DFT results

formula; case; method; remark; isotropic ¹⁷O hyperfine coupling a [MHz]; axial ¹⁷O hyperfine coupling b (A∥ = a + 2b) [MHz]
α-quartz SiO₂; vacancy–Hf defect pair (Vac_O–Hf_Si), charge +1, spin 1/2, about C1 symmetry, nucleus: O with 2 Si at 1.59 to 1.64 Å, 1.59 Å from the atom with the most spin; r2SCAN on HSE06 geometries; "this charge is never the stable one; in a test radical the isotropic part was over 25% off the all-electron value"; -56.6; -10.4